Computed values

single In atom on unsupported pristine trigonal-prismatic (1H) monolayer WSe2 at 2% equibiaxial tensile strain, activated state for permeation through the membrane by r2SCAN+rVV10 → distance from the sheet's mid-plane 1.26 Å, Bader charge of In 0.78 e, Hirshfeld moment of In 0.08 μB, net spin moment 1 μB, shortest In-Se distance 2.41 Å, shortest In-W distance 2.65 Å
diffusion of the interstitial O along the coincidence interface of C54 TiSi2(001) with two sheets of graphene, matched at 1:4 surface cells, rotated by 0.1°, graphene strained by -2.8% and -3.4%, with a the shortest axis and c the longest by RPBE+D4 (remark: the same calculation in r2SCAN missed its lab check; an idealized interface) → migration barrier (along [110]) 1.56 eV
FeAl (space group Pm-3m), tensile loading in the [111] direction, uniaxial stress state by r2SCAN meta-GGA (remark: a lower, probably false magnetic state was set aside; run without spin, though a magnetic state lies lower at the highest stress; past the first instability in r2SCAN) → strain energy (at 32.5% tensile strain) 548.9 meV/atom
Cu2O (space group Pn-3m), Mg_Cu-Mg_Cu complex, charge +2, atom: Cu with 2 O at 2.05 to 2.08 Å and 4 Cu at 2.31 to 2.55 Å, part of the defect by r2SCAN ΔSCF (remark: such values missed their lab check, which had only other elements) → core-level Cu 2p binding-energy shift (relative to the perfect crystal) 0.92 eV, initial-state part of the Cu 2p shift (relative to the perfect crystal) 0.37 eV, final-state (screening) part of the Cu 2p shift (relative to the perfect crystal) 0.55 eV
zincblende ZnS (space group F-43m), Cl_S-V_Zn complex, ground-state structure at each charge state q by DD-r2SCAN (remark: not checked against measurements) → isotropic principal value of the elastic dipole (positive if it expands the crystal) (charge -1, Fermi level at the valence band top) -2.5 eV
aqueous oxidation of the Si-Si bond of SiF3-SiH2PH2 (a cluster model of phosphorus-doped silicon) by HO2⁻, stepwise oxidative pathway, 1 M etchant, 3 added explicit waters by ωB97M-V/SMD//B3LYP-D4 (remark: this method missed its lab check; the change with temperature is unreliable) → Gibbs energy barrier at 80 °C (largest rise from the reactants or any minimum reached first) 36.6 kJ/mol, log10 of the Eyring rate per bond in s⁻¹ (80 °C, 1 mol/L of etchant) 7.5
cubic diamond (C), Sb_C center, charge 0, spin 1/2, about C3v symmetry, nucleus: C with 4 C at 1.54 to 1.55 Å, 4.37 Å from the atom with the most spin, mean of 3 alike by HSE06 hybrid DFT (remark: the cell is far too small for this state) → principal ¹³C hyperfine value (smallest in size) 26.7 MHz, principal ¹³C hyperfine value (middle in size) 26.8 MHz, principal ¹³C hyperfine value (largest in size) 27.0 MHz, core-polarization part of the isotropic ¹³C hyperfine coupling 0.78 MHz
atomic Cu adsorbed on Al-terminated θ-CuAl2(001) precovered with 5.5 Cu per nm², 1.46 nm² cell by rev-vdW-DF2 (remark: the surface itself rearranges; an adsorbed state may be short-lived; the layer has a lower arrangement that the search missed) → net Bader charge on the adsorbate -1.13 e, work function change on adsorption -0.03 eV, highest harmonic wavenumber of the adsorbate 182 cm-1
Pd2Si (space group P-62m), added Os atom, in a Pd site, the original Pd pushed off it by r2SCAN meta-GGA → Bader charge of Os -1.12 e, magnetic moment of Os 0 μB, relaxation volume 18.2 Å³, shortest Os-Si distance 2.36 Å, shortest Os-Pd distance 2.90 Å
amorphous In-Ga oxide (In:Ga = 1:5), In atom (neighbours O at 2.12, 2.14, 2.14, 2.16, 2.22 and 2.43 Å; nearest metal Ga at 3.09 Å; 3.91 Å from the defect) at interstitial H (charge +1; as a hydroxyl; nearest metals Ga at 2.5 Å, Ga at 2.6 Å, In at 2.8 Å, Ga at 2.8 Å and Ga at 2.8 Å) by LAK on r2SCAN geometries (remark: such values missed their lab check, which had only other elements; a learned potential made the glass; includes a lasting rearrangement of the glass) → quadrupole coupling C_Q of ¹¹⁵In 279 MHz, field-gradient asymmetry η 0.02
iPrOH adsorbed on bare β-Si3N4(0001), molecularly adsorbed at 0.67 per nm² by rev-vdW-DF2//r2SCAN+rVV10 (remark: not checked against measurements; the surface is metastable, as it has a lower form; at best metastable, as a reacted form is lower in r2SCAN+rVV10) → adsorption energy (negative if bound) -0.69 eV
MoCl5 adsorbed on Ge(100)-(2×1), with one Cl on each dimer atom, coverage 0.78 per nm², intact by rev-vdW-DF2//r2SCAN+rVV10 (remark: not checked against measurements) → adsorption energy (negative if bound) -0.34 eV
monoclinic ZrO2 (space group P21/c), N_O-N_O complex, charge +3, spin 1/2, on the O site with 3 Zr at a mean 2.09 Å and the O site with 3 Zr at a mean 2.09 Å, about C1 symmetry, nucleus: O with 4 Zr at 2.10 to 2.39 Å, 2.72 Å from the atom with the most spin by r2SCAN on HSE06 geometries (remark: in a test radical the isotropic part was over 25% off the all-electron value) → isotropic ¹⁷O hyperfine coupling a -4.05 MHz, axial ¹⁷O hyperfine coupling b (A∥ = a + 2b) -1.59 MHz
β-SiC, P_Si-V_Si complex, 3C polytype, charge -1, Cs symmetry, atom: the defect's P, with 4 C as neighbours by r2SCAN meta-GGA → on-site force constant (stiffest axis, with all other atoms held) 38.4 eV/Å², on-site force constant (middle axis, with all other atoms held) 28.7 eV/Å², on-site force constant (softest axis, with all other atoms held) 25.7 eV/Å²
a-In–Ga–Zn–O with cation ratio In:Ga:Zn = 1:3:6, Zn atom (bonded to 4 O; 3.71 Å from the defect) at an O vacancy holding one H (charge -1; as H on metal; the missing O was bonded to 1 In, 1 Ga and 2 Zn; nearest metals Zn at 1.6 Å, Zn at 1.8 Å, Ga at 2.2 Å, In at 2.3 Å and Zn at 2.6 Å) by r2SCAN meta-GGA (remark: such values missed their lab check; a learned potential made the glass; it may ionize in a larger cell; metals trap two of the electrons, and in HSE06 such forms are almost never as stable as charge +1) → quadrupole coupling C_Q of ⁶⁷Zn 21.6 MHz, field-gradient asymmetry η 0.88
interstitial oxygen in amorphous InGaZnO4 quenched at 270 K/ps, at a site where it rests at charge 0 as a peroxide ion, with O bonded to In at 2.15 Å, In at 2.21 Å, Zn at 2.36 Å, and O bonded to Zn at 1.99 Å, Zn at 2.12 Å, Fermi level at the conduction band minimum, against ½O2 by HSE06 hybrid DFT (remark: a learned potential made the glass; not checked against measurements, and a related check on crystals missed; one site in one model) → formation energy (charge 0) 0.71 eV, formation energy (charge -2) -1.07 eV